Calculated properties

Formula  Space group  Theory  Result
Ta2NbN3  P-62m  r²SCAN  incompressibility 323 GPa
silver zinc tin sulfide (Ag2ZnSnS4)  Pc  HSE06  calculated minimum vertical gap between the valence and conduction bands 1.77 eV